Computed values

Formula, Symmetry, System, Functional, Theoretical smallest direct gap [eV], Energy relative to the unstrained cell [meV/atom], "Mean in-plane stress, positive in tension [GPa]"
K2Na2TiTe4, C222, +2% biaxial strain in the (100) plane, HISS, 2.618, 1.417, 0.266